Computed values

PBEsol gives the band of the Hf-O stretch of O bonded to Hf and Si (mixed with the bend of SiH bonded to Hf and two O; the lower in wavenumber of 2 such; one mode per cell) at the reacting site after the step O-H* + SiH3(NSi2H6) → O-SiH3* + disilazane on hydroxylated monoclinic HfO2(-111), with 2.3 terminal OH and 2.3 bridging OH per nm² (1.3 nm² cell) (remark: the product may have lower forms) a mean length of the stretching bonds of 2.031 Å.

rev-vdW-DF2 predicts that the band of the C-C stretch of CH bonded to two C and Co (mixed with the bend of CH bonded to two C and Co; the higher in wavenumber of 2 such; 2 modes per cell) at the reacting site after the step CoCp(CO)2 → Co(C5H5)(CO)* + CO* on bare Ru(0001) (1.0 nm² cell) (remark: such values missed their lab check in r2SCAN+rVV10; the product may have lower forms) has a harmonic wavenumber (intensity-weighted mean) of 1338 cm-1.

r2SCAN+rVV10 gives a supported Re4 cluster on the bare (10-10) facet of ZnO in the wurtzite (B4) structure (lowest-energy isomer identified, without surface reaction) (remark: this method missed its lab check; rests on an intact structure that is metastable against reacting with the surface) a binding energy per atom against isolated adatoms (positive if bound) of 2.65 eV, an energy to detach one atom as an isolated adatom of 4.26 eV, an energy per atom relative to the bulk metal of 3.15 eV, a binding energy per atom against free atoms (positive if bound) of 4.81 eV and an energy to split into adsorbed clusters of 2 and 2 atoms of 3.58 eV.

HSE06 (partly with r2SCAN force constants) + T-matrix and Boltzmann transport predicts that interstitial C in MgO (Fm-3m) (charge +4, no free-carrier scattering, 1e20 defects/cm³, 300 K, relaxation-time approximation) (remark: the same calculation in r2SCAN missed its lab check on dopants that give free carriers; the defect's scattering is probably a little low) has a phonon frequency (below which 50% of the heat is carried) of 4.9 THz and a phonon mean free path (below which 50% of the heat is carried) of 31 nm.

HSE06 predicts that substitutional C on an O site with added H near the amorphous HfO2/amorphous InGaZnO4 interface (3.1 Å deep in a-InGaZnO4, measured from interface 1) (remark: one site in one model; includes a wider rearrangement of the stack; an unsure charge correction; the passivant doesn't stay bonded at the defect; its depth differs with its charge; not checked against measurements) has a binding energy (positive if bound) relative to a free H atom (charge +6 before and after) of -0.31 eV, a binding energy (positive if bound) relative to a free H atom (Fermi level at the VBM of amorphous InGaZnO4) of 5.88 eV, a binding energy (positive if bound) relative to a free H atom (Fermi level at mid-gap of amorphous InGaZnO4) of 4.57 eV and a binding energy (positive if bound) relative to a free H atom (Fermi level at the CBM of amorphous InGaZnO4) of 3.26 eV.

r2SCAN+rVV10 predicts that perovskite SrTiO3 with 4 Sr replaced by Ca and 4 Ti by Zr in a supercell of 8 formula units (SQS, no configurational averaging, zero stress, space group: P1) (remark: not checked against measurements) has an effective coordination number of Ca of 7.3, a largest displacement of Ca from its ideal site of 0.31 Å, a mean bond length of Ti of 1.953 Å, a shortest bond of Ti of 1.845 Å, an effective coordination number of Ti of 5.5 and a largest displacement of Ti from its ideal site of 0.13 Å.

r2SCAN+rVV10 gives a C atom (in C4H10N; bonded to 2 H, N and C; one of 2 alike) of the adsorbed product of the step SiH2(NEt2)2 → SiH2(NEt2)* + NEt2* on pristine p(2×2)-reconstructed Ge(100) with buckled dimers (θ = 0.78 nm⁻²) (remark: the product may have lower forms) a shortest bond length C-H of 1.09 Å, a longest bond length C-H of 1.10 Å, a bond length C-N of 1.46 Å, a bond length C-C of 1.53 Å and a height above the adsorbate-free surface's top heavy atom of 1.7 Å.

HSE06 gives Mg on Al's site next to interstitial H in θ-Al2O3 (C2/m) (charge -1, spin 1/2, on the Al site with 6 O at a mean 1.93 Å, about C1 symmetry, nucleus: O with 1 H at 1.43 Å, 2 Al at 1.75 to 1.87 Å and 1 Mg at 2.06 Å, 1.43 Å from the atom with the most spin) (remark: this charge is never the stable one) an isotropic ¹⁷O hyperfine coupling a of -174 MHz, an axial ¹⁷O hyperfine coupling b (A∥ = a + 2b) of -35.0 MHz, a quadrupole coupling eQVzz/h of ¹⁷O of 2.58 MHz, a field-gradient asymmetry η of 0.36, a net spin on the atom (in its Voronoi cell) of 0.217 electrons and a net s spin on the atom (in its PAW sphere) of 0.020 electrons.

optB88-vdW//rev-vdW-DF2 predicts that the reaction Ni(Me-amd)2(g) + Al(CH3)3(g) → NiAl(s) + CH3NC(CH3)NCH2(g) + CH3CHNCH3(g) + 3/2 C2H4(g) + HCN(g) + 5/2 H2(g) (Me-amd: N,N'-dimethylacetamidinate) (remark: this method missed its lab check, putting depositions too far uphill) has an electronic reaction energy of 2.66 eV, a reaction free energy with each gas at 1 bar (200 °C) of -1.02 eV, a reaction free energy with each gas at 1 bar (300 °C) of -1.65 eV and a reaction free energy with each gas at 1 bar (400 °C) of -2.29 eV.

HSE06-D3(BJ) gives the band of the antisymmetric deformation of CH3 bonded to Si (6 modes per cell) at the reacting site after the step O-H* + SiMe3(NMe2) → O-SiMe3* + HNMe2 on α-quartz SiO2(10-10) with 7.6 vicinal SiOH/nm² (1.3 nm² surface cell) (remark: such values missed their lab check in r2SCAN+rVV10; the product may have lower forms) a harmonic wavenumber (intensity-weighted mean) of 1457 cm-1.

r2SCAN+rVV10 predicts that the ligand transfer O* + SOCl2 → O-SOCl* + Cl*, which hands Cl to a top La atom (originally bonded to 6 O) on hexagonal La2O3(0001) with no adsorbed species (1.20 nm² supercell) (remark: not checked against measurements; a lower path may exist) has an activation barrier (from the adsorbed state) of 0.03 eV, a transition-state energy (relative to the separated reactants) of -0.96 eV, a reverse barrier of 1.50 eV and an overall barrier (largest rise from any state to a later one) of 0.03 eV.

DD-r2SCAN predicts that a substitutional vanadium impurity at the aluminum site in rhombohedral lanthanum aluminate (R-3c) (net spin moment: 1 μB for charge +1, 2 μB for charge 0) (remark: the carrier changes its orbital on the way; from an extrapolated curve; such barriers missed their lab check, and real ones can be far lower) has a classical capture barrier from the configuration-coordinate curves (electron capture at charge +1) of 1.14 eV and a classical capture barrier from the configuration-coordinate curves (hole capture at charge 0) of 0.85 eV.

PBEsol on r2SCAN geometries predicts that Zr migration by the vacancy mechanism in HfC (Fm-3m) (on Hf's site, paired with a vacancy of Hf) (remark: not checked against measurements; a lower path may be missing; activation energies built on it missed their lab check) has a migration barrier (in all three dimensions) of 4.89 eV and a top of the highest hop in which the guest moves (above the lowest guest-vacancy pair) of 4.47 eV.

r2SCAN on r2SCAN+rVV10 geometries predicts that a Si atom (in C3H10NSi; bonded to N and 3 C) of the adsorbed product of the step SiMe3(NHSiMe3) → SiMe3* + NHSiMe3* on bare TiN(100) (coverage 0.86 per nm²) (remark: the program warned about the relaxation's electronic state; the product may have lower forms; the hole is probably overscreened in this small cell) has a Bader charge of Si (with the core hole, counting its charge) of 2.24 e and an adsorbate's gain of Bader electrons with the core hole (which overstates the charge transfer) of 0.43.

transition-state theory with Eckart tunneling on PBE0-D3(BJ)//ωB97X-D3(BJ) predicts that the gas-phase protolysis Rh(EtCp)(chd) + HI → Rh(chd)I + EtCpH (EtCpH: 1-ethylcyclopentadiene, chd: 1,3-cyclohexadiene) (remark: the same calculation in ωB97M-V missed its lab check on rates) has a log10 of the rate constant in cm³ molecule⁻¹ s⁻¹ (100 °C, high-pressure limit) of -18.9, a log10 of the rate constant in cm³ molecule⁻¹ s⁻¹ (200 °C, high-pressure limit) of -17.8, a log10 of the rate constant in cm³ molecule⁻¹ s⁻¹ (300 °C, high-pressure limit) of -17.1 and a log10 of the rate constant in cm³ molecule⁻¹ s⁻¹ (400 °C, high-pressure limit) of -16.6.

transition-state theory with Eckart tunneling on PBE0-D3(BJ)//ωB97X-D3(BJ) predicts that the gas-phase protolysis Mo(NH2)Cl4 + NH3 → Mo(NH2)2Cl3 + HCl (remark: the same calculation in ωB97M-V missed its lab check on rates) has a log10 of the rate constant in cm³ molecule⁻¹ s⁻¹ (100 °C, high-pressure limit) of -17.5, a log10 of the rate constant in cm³ molecule⁻¹ s⁻¹ (200 °C, high-pressure limit) of -16.7, a log10 of the rate constant in cm³ molecule⁻¹ s⁻¹ (300 °C, high-pressure limit) of -16.1 and a log10 of the rate constant in cm³ molecule⁻¹ s⁻¹ (400 °C, high-pressure limit) of -15.7.